Computed values

| Formula | Symmetry | System | Method | Remark | Surface energy [J/m²] |
|---|---|---|---|---|---|
| wurtz-stannite HgCu<sub>2</sub>SiS<sub>4</sub> (230) | - | - | r²SCAN | perhaps lowered by a distortion | 0.31 |
| La4NiCd | F-43m | (331) surface, no spin | r²SCAN | - | 0.88 |
| TlMg5RhSn11O30 | Cm | (001) surface | r²SCAN | may be polar | 1.14 |
| SrGa12O19 | P63/mmc | (10-13) surface | r²SCAN | may be polar | 1.80 |
| Sr6HfZr2Ge2SiO18 | P-3 | (10-11) surface | r²SCAN | - | 1.28 |
| Ni<sub>2</sub>CoB (021) | Pnma, #62 | - | r²SCAN | - | 2.52 |
| Mg<sub>3</sub>Sc<sub>4</sub>Si<sub>2</sub> (10-1) | P2/m, #10 | - | r²SCAN | - | 0.99 |
| OsCo<sub>2</sub>Ta<sub>3</sub>N (111) | Fd-3m, #227 | spin polarization neglected | r²SCAN | - | 2.72 |
| Pd<sub>9</sub>Hf<sub>3</sub>K<sub>2</sub>As<sub>3</sub>P<sub>4</sub> (001) | Pm, #6 | - | r2SCAN+rVV10 | - | 0.95 |
| GaHfRh<sub>2</sub> (213) | I4/mmm, #139 | - | r²SCAN | - | 2.10 |
| alpha-Sr<sub>3</sub>P<sub>2</sub>O<sub>8</sub> (01-15) | R-3m, #166 | - | r²SCAN | - | 0.79 |
| Ta<sub>3</sub>La<sub>3</sub>N<sub>8</sub> (11-1) | P2<sub>1</sub>/c, #14 | - | r²SCAN | - | 1.30 |
| GaNaSe<sub>2</sub> (110) | I4/mcm, #140 | - | r²SCAN | - | 0.19 |
| Cd3SiO5 | P42/mcm | (211) surface | r²SCAN | may be polar | 0.80 |
| Ga<sub>12</sub>PdLa<sub>4</sub> (111) | Im-3m, #229 | - | r²SCAN | - | 1.01 |
| InTa<sub>3</sub>C<sub>2</sub>S<sub>2</sub> (0001) | P6<sub>3</sub>/mmc, #194 | - | r²SCAN | - | 0.35 |
| Hf<sub>2</sub>TlS<sub>4</sub> (100) | Pnma, #62 | - | r²SCAN | - | 0.31 |
| RuCo<sub>9</sub>Fe<sub>2</sub> (0001) | P-3m1, #164 | - | r²SCAN | - | 2.46 |
| YNi2Zn3 | P6/mmm | (11-20) surface, no spin | PBEsol | - | 1.57 |
| SbSeCl (10-13) | P321, #150 | - | r2SCAN+D4 | perhaps lowered by a distortion | 0.15 |
| AuAgLi<sub>2</sub>O<sub>2</sub> (100) | Fmmm, #69 | - | r²SCAN | - | 0.39 |
| In<sub>2</sub>CuKS<sub>4</sub> (10-11) | R3m, #160 | - | r2SCAN+rVV10 | perhaps lowered by a distortion | 0.46 |
| VHfCsO<sub>5</sub> (111) | Pna2<sub>1</sub>, #33 | - | r²SCAN | perhaps lowered by a distortion | 0.80 |
| W<sub>6</sub>OsHfBa<sub>16</sub>O<sub>40</sub> (001) | P1, #1 | - | r²SCAN | - | 0.50 |
| Ba15GdMnSc15O40 | P1 | (101) surface | r²SCAN | may be polar | 1.00 |
| ordered GaAs<sub>0.875</sub>P<sub>0.125</sub> (331) | F-43m, #216 | - | r²SCAN | may be polar | 0.93 |
| ordered MgTe<sub>0.5</sub>Se<sub>0.5</sub> (112) | I-42d, #122 | - | r2SCAN+rVV10 | - | 0.63 |
| CuLa<sub>15</sub>O<sub>24</sub> (21-1) | C2, #5 | - | r²SCAN | may be polar | 0.76 |
| PtSr<sub>4</sub>BO<sub>3</sub>N (011) | Imm2, #44 | - | r2SCAN+rVV10 | - | 0.76 |
| Sn<sub>2</sub>CaCs<sub>3</sub>Br<sub>9</sub> (611) | Ima2, #46 | - | r2SCAN+rVV10 | perhaps lowered by a distortion | 0.24 |
| Sb<sub>4</sub>Se<sub>3</sub> (0001) | R-3m, #166 | - | r2SCAN+D4 | - | 0.13 |
| TaAg<sub>3</sub>Te<sub>2</sub>Se<sub>2</sub> (311) | F-43m, #216 | - | r2SCAN+rVV10 | may be polar | 0.54 |